[HSE06@PBE] ordered Sn₀.₂₅Si₀.₂₅Ge₀.₅ [I4̄2d, No. 122]: calculated energy gap = 0.92 eV
[PBE0] BaCO₃ [C2/m, No. 12]: calculated energy gap = 6.97 eV
[HSE06@PBE] Sr₄Cl₅F₃ [P4̄3m, No. 215], on the lattice of Ca4Cl5F3: calculated energy gap = 6.92 eV
[PBE+U] CdMnCl4, sheet, -1% uniaxial strain in its plane, at right angles to a shortest lattice vector: calculated energy gap = 3.71 eV
[GGA-PBEsol] ordered Al₀.₇₅Ga₀.₂₅P [P4̄3m, No. 215]: calculated energy gap = 1.53 eV
[HSE06@PBE] Hf₃S₅Te, two-dimensional structure: calculated energy gap = 0.82 eV
[mBJ] In5P4Sb [I-4]: calculated energy gap = 1.27 eV
[HSE06@PBE] MgSeO₄ [Cmcm, No. 63]: calculated energy gap = 4.88 eV
[HSE06+D4] ZnSiO₃ [Ibam, No. 72], started as C2/c: calculated energy gap = 5.27 eV
[r2SCAN+rVV10] ScB₃N₄ [P6̄m2, No. 187]: calculated energy gap = 0.00 eV
[r2SCANh] BiIn2GaO6 [R3]: calculated energy gap = 2.88 eV
[GW (G0W0@PBE)] LiBeP [P4/nmm]: calculated energy gap = 2.02 eV